AgP2BiSe6 [R-3], sheet, 1 layer by PBE+D3(BJ) => mean NN distance 2.336 Å, thickness t measured between outermost atomic centres 3.579 Å, cell length a 6.628 Å
Nb3B2 [P4/mbm], (100) surface, 12.4 Å film by PBE => mean NN distance 2.179 Å, slab thickness between the outermost nuclei 11.17 Å, shortest interatomic contact 1.762 Å
Al1 N1, (11-20) surface slab, thickness ~11 Å, In replacing the outermost Al atoms by PBE => mean NN distance 1.929 Å, thickness t measured between outermost atomic centres 9.811 Å, minimum distance d_min from a substitution site to any atom in the rest of the slab 2.142 Å
B4 Ta3 (010) [Immm, #71], 4.9 Å thick by PBEsol => mean NN distance 2.022 Å, slab thickness between the outermost nuclei 3.231 Å, shortest interatomic contact 1.774 Å
beta-tin Si [I41/amd], (001) surface, 6.6 Å film by LDA => mean NN distance 2.403 Å, slab thickness between the outermost nuclei 5.327 Å, shortest interatomic contact 2.366 Å
Ti5MoN6 [C2/m], (100) surface, 13.4 Å film by r²SCAN => mean NN distance 2.063 Å, slab thickness between the outermost nuclei 12.08 Å, shortest interatomic contact 1.977 Å
Hf1 Mo1 Si1 (100) [Pnma, #62], 6.9 Å thick by PBEsol => mean NN distance 2.544 Å, slab thickness between the outermost nuclei 5.729 Å, shortest interatomic contact 2.408 Å
PbSeO3 [P21/m], (001) surface, 6.4 Å film by PBE => mean NN distance 1.877 Å, slab thickness between the outermost nuclei 4.652 Å, shortest interatomic contact 1.676 Å
Ge1 Ni1 Pt1 Si1 (010) [P2_1/m, #11], 5.4 Å thick by PBE => mean NN distance 2.325 Å, slab thickness between the outermost nuclei 3.706 Å, shortest interatomic contact 2.235 Å
Hf1 N3 Ti1 Zr1 (010) [Imm2, #44], 8.9 Å thick by PBEsol => mean NN distance 2.126 Å, slab thickness between the outermost nuclei 6.782 Å, shortest interatomic contact 2.034 Å
wurtzite GaP [P63mc], (11-20) surface, 7.8 Å film by PBE => mean NN distance 2.342 Å, slab thickness between the outermost nuclei 6.187 Å, shortest interatomic contact 2.319 Å
L12 Ag3In (111), 4.9 Å thick by PBE => mean NN distance 2.991 Å, slab thickness between the outermost nuclei 2.848 Å, shortest interatomic contact 2.987 Å
Nb2 W3 (010) [Fmmm, #69], 4.5 Å thick by PBE => mean NN distance 2.653 Å, slab thickness between the outermost nuclei 2.318 Å, shortest interatomic contact 2.554 Å
Be2 Ca1 Ge2 (100) [P4/nmm, #129], 7.9 Å thick by LDA => mean NN distance 2.407 Å, slab thickness between the outermost nuclei 6.151 Å, shortest interatomic contact 2.231 Å
B2 NiAl (110) [Pm-3m, #221], 10.1 Å thick by PBEsol => mean NN distance 2.442 Å, slab thickness between the outermost nuclei 8.262 Å, shortest interatomic contact 2.392 Å
Ge2 Mo1 Si4 W2 (001) [C2, #5], 20.1 Å thick by PBE => mean NN distance 2.541 Å, slab thickness between the outermost nuclei 18.35 Å, shortest interatomic contact 2.425 Å
Ag2CuSn [P21/m], (010) surface, 4.6 Å film by PBE => mean NN distance 2.750 Å, slab thickness between the outermost nuclei 2.529 Å, shortest interatomic contact 2.658 Å
S2 Se2 Sn1 Zr1 [Pm, #6], ultrathin sheet, 2-layer by PBE+D3(BJ) => mean NN distance 2.580 Å, thickness t measured between outermost atomic centres 9.092 Å, mean interlayer distance 5.978 Å
Pd1 Pt1 Si2 (010) [Pmc2_1, #26], 12.0 Å thick by PBEsol => mean NN distance 2.396 Å, slab thickness between the outermost nuclei 10.75 Å, shortest interatomic contact 2.361 Å
C2 Mo1 Si1 (10-10) [P6_3mc, #186], 8.0 Å thick by PBEsol => mean NN distance 1.886 Å, slab thickness between the outermost nuclei 6.939 Å, shortest interatomic contact 1.807 Å
ordered SnS0.5Se0.5 (11-20) [R-3m, #166], 8.3 Å thick by PBEsol => mean NN distance 2.671 Å, slab thickness between the outermost nuclei 6.335 Å, shortest interatomic contact 2.634 Å
Cd1 Hg1 S1 Te1 (11-20) [R3m, #160], 4.4 Å thick by PBEsol => mean NN distance 2.532 Å, slab thickness between the outermost nuclei 3.030 Å, shortest interatomic contact 2.455 Å
ordered Hf0.5Zr0.5O2 (100) [Pmmn, #59], 3.6 Å thick by PBE => mean NN distance 1.994 Å, slab thickness between the outermost nuclei 1.914 Å, shortest interatomic contact 1.983 Å
Au4 O3 S3 (100) [C2, #5], 17.1 Å thick by LDA => mean NN distance 2.089 Å, slab thickness between the outermost nuclei 17.02 Å, shortest interatomic contact 1.921 Å